First-principles data

## monoclinic hafnium oxide, point defect S_O, threefold O site, neutral, S relaxed off the site, 1e20 defects/cm³
HSE06 (partly with r2SCAN force constants) + T-matrix and Boltzmann transport results
remark: the same calculation in r2SCAN missed its lab check; the host's anharmonic force constants fit less well than usual
average phonon-defect scattering rate at 1.5 THz due to force-constant changes only: 2.2 ns⁻¹
average phonon-defect scattering rate at 2 THz due to force-constant changes only: 9.3 ns⁻¹
average phonon-defect scattering rate at 3 THz due to force-constant changes only: 53 ns⁻¹
average phonon-defect scattering rate at 4 THz due to force-constant changes only: 65 ns⁻¹
average phonon-defect scattering rate at 6 THz due to force-constant changes only: 110 ns⁻¹
average phonon-defect scattering rate at 8 THz due to force-constant changes only: 120 ns⁻¹

## amorphous AlF3, reaction Al* + 3 F* + 3 Ga(NMe2)3(g) → Al vacancy + Al(NMe2)3(g) + 3 GaF(NMe2)2(g) at a top Al atom (originally bonded to 5 F), 1.39 nm² cell
ωB97M-V//r2SCAN+rVV10 results
remark: r2SCAN+rVV10 missed its lab check on which materials etch; one site of one small amorphous model
overall ΔE per removed atom: 5.19 eV

## lead sulfide (Fm-3m, #225), brittle cleavage parallel to the (100) crystallographic plane, cut between atomic planes 2.99 Å apart, with Pb and S outermost on both sides
r2SCAN results
normal traction T_n at rigid opening δ = 1.4 Å: 2.08 GPa
normal traction T_n at rigid opening δ = 1.9 Å: 1.05 GPa
normal traction T_n at rigid opening δ = 2.6 Å: 0.47 GPa
normal traction T_n at rigid opening δ = 3.6 Å: 0.11 GPa

## gaseous InH2I, name: dihydridoiodoindium
ωB97M-V without VV10//ωB97X-D3(BJ) results
remark: not checked against measurements
mean static electronic polarizability ⟨α⟩: 11.0 Å³

## amorphous phase of In-Ga-Zn-O with 3:1:2 cation stoichiometry, Ga atom (bonded to 4 O; 2.29 Å from the defect) at an O vacancy (charge +2; the missing O was bonded to 1 In, 2 Ga and 1 Zn; nearest metals Zn at 2.0 Å, In at 2.1 Å, Ga at 2.2 Å, Ga at 2.3 Å and In at 3.7 Å)
r2SCAN results
remark: not checked against measurements; a learned potential made the glass; includes a lasting rearrangement of the glass; without the cell's charged background, about 0.2 eV higher per unit of positive charge; with the core hole its sign may differ
initial-state contribution to the Ga 1s binding energy shift from the average over Ga atoms in the defect-free film: 0.05 eV
initial-state Ga 1s core-level binding energy shift relative to the same atom in the defect-free structure: 0.27 eV

## the gas-phase reaction SiMe2(OMe)2 + H2O → SiMe(OH)(OMe)2 + CH4
transition-state theory on r2SCAN-D4//PBE0-D3(BJ) results
remark: not checked against measurements; the barrier from the reactants' complex may be much higher
log10 of the pseudo-first-order rate constant in s⁻¹ at 100 Pa of co-reactant and 200 °C: -15.8
log10 of the pseudo-first-order rate constant in s⁻¹ at 100 Pa of co-reactant and 300 °C: -12.8
log10 of the pseudo-first-order rate constant in s⁻¹ at 100 Pa of co-reactant and 400 °C: -10.6

## hydroxylated m-ZrO2(-111) slab carrying 4.5 bridging OH per nm², MoO2Cl2 adsorbed on a full inhibitor layer of bis(dimethylamino)dimethylsilane (bound by SiMe2(NMe2)2 + H* → SiC4H12N* + C2H7N; 2.3 per nm²), 1.33 nm² cell, gas at 10 Pa
transition-state theory on optB88-vdW//r2SCAN+rVV10 results
remark: not checked against measurements; the reference layer relaxed to a lower form; with estimated vibrations
log10 θ_eq of the intact molecule at 400 °C, neglecting reactions: -10.2

## amorphous-phase InGaZnO4, In atom (with a share of the trapped electrons; neighbours O at 2.18, 2.18, 2.27 and 2.27 Å; H at 2.28 Å; nearest metal Zn at 2.86 Å; 1.87 Å from the defect) at an O vacancy holding one H (charge -1; as H on metal; the missing O was bonded to 1 In, 1 Ga and 1 Zn; nearest metals In at 1.9 Å, Ga at 2.1 Å, Zn at 2.1 Å, Ga at 2.8 Å and Ga at 3.2 Å)
HSE06 on r2SCAN geometries results
remark: such values missed their lab check, which had only other elements; a learned potential made the glass; it may ionize in a larger cell; metals trap two of the electrons, and in HSE06 such forms are almost never as stable as charge +1
¹¹⁵In NMR quadrupolar coupling parameter C_Q: 244 MHz
asymmetry η_Q of the quadrupole coupling tensor: 0.32